Computed values

Crystal; Symmetry; System; Theory; Result
triclinic Li4SbO5; P-1, triclinic; -; PBE; "mass density 3.96 g/cm^3; formation energy ΔE_cp relative to the most competing phases 79 meV per atom; cohesive energy 4.15 eV per atom; electronic density of states at the Fermi level N(E_F) 0.41 per eV per atom"
Ag2RuTaO6; P21/c; -; r2SCAN; "mass density 8.50 g/cm^3; cohesive energy 5.18 eV per atom; electronic density of states at the Fermi level N(E_F) 0.076 per eV per atom"
orthorhombic potassium manganese oxide K2MnO2; Ibam, orthorhombic; -; PBE; "mass density 3.13 g/cm^3; formation energy ΔE_cp relative to the most competing phases 94 meV per atom; cohesive energy 3.66 eV per atom"
MgZnGa; P4/nmm; -; r2SCAN; "mass density 4.99 g/cm^3; formation energy ΔE_cp relative to the most competing phases 26 meV per atom; cohesive energy 2.14 eV per atom; electronic density of states at the Fermi level N(E_F) 0.22 per eV per atom"
BaCrS2; P4/nmm; -; r2SCAN+rVV10; "mass density 4.39 g/cm^3; formation energy ΔE_cp relative to the most competing phases 9 meV per atom; cohesive energy 4.70 eV per atom"
hexagonal titanium tungsten carbide TiWC2; P63/mmc, hexagonal; -; r2SCAN; "mass density 10.50 g/cm^3; cohesive energy 7.57 eV per atom; electronic density of states at the Fermi level N(E_F) 0.087 per eV per atom"
monoclinic cesium manganese tin oxide CsMn2SnO6; Pm, monoclinic; -; PBE; "mass density 4.36 g/cm^3; formation energy ΔE_cp relative to the most competing phases 42 meV per atom; cohesive energy 4.71 eV per atom"
tetragonal W-Al compound W3Al; P4/mmm, tetragonal; -; PBE; "mass density 15.18 g/cm^3; cohesive energy 7.02 eV per atom; electronic density of states at the Fermi level N(E_F) 0.87 per eV per atom"
tetragonal yttrium nickel germanide YNi2Ge2; I4/mmm, tetragonal; -; r2SCAN; "mass density 7.34 g/cm^3; formation energy ΔE_cp relative to the most competing phases -44 meV per atom; cohesive energy 4.95 eV per atom; electronic density of states at the Fermi level N(E_F) 0.61 per eV per atom"
trigonal copper hafnium selenide CuHf3Se6; P-31m, trigonal; -; r2SCAN; "mass density 7.89 g/cm^3; formation energy ΔE_cp relative to the most competing phases 91 meV per atom; cohesive energy 5.12 eV per atom; electronic density of states at the Fermi level N(E_F) 0.29 per eV per atom"
cubic KPbNbTcO6; F-43m, cubic; -; HSE06; mass density 7.04 g/cm^3
orthorhombic Ca-Ni-Pt-Ag compound Ca4NiPt4Ag; Pmmm, orthorhombic; no spin; r2SCAN; "mass density 8.84 g/cm^3; cohesive energy 4.64 eV per atom; electronic density of states at the Fermi level N(E_F) 0.36 per eV per atom"
tetragonal potassium silver oxide KAgO2; P4/mmm, tetragonal; -; r2SCAN; "mass density 4.66 g/cm^3; cohesive energy 2.91 eV per atom; electronic density of states at the Fermi level N(E_F) 0.566 per eV per atom"
tetragonal Pt-V-Ga compound Pt2VGa; I4/mmm, tetragonal; -; r2SCAN; "mass density 14.52 g/cm^3; formation energy ΔE_cp relative to the most competing phases 30 meV per atom; cohesive energy 5.38 eV per atom; electronic density of states at the Fermi level N(E_F) 0.13 per eV per atom"
orthorhombic Ir-Au-Zn compound IrAu3Zn4; Pmm2, orthorhombic; -; r2SCAN; "mass density 14.39 g/cm^3; cohesive energy 3.13 eV per atom; electronic density of states at the Fermi level N(E_F) 0.239 per eV per atom"
hexagonal Lu-Pt-Sn compound LuPtSn; P-62m, hexagonal; -; r2SCAN; "mass density 13.01 g/cm^3; formation energy ΔE_cp relative to the most competing phases -137 meV per atom; cohesive energy 5.55 eV per atom; electronic density of states at the Fermi level N(E_F) 0.29 per eV per atom"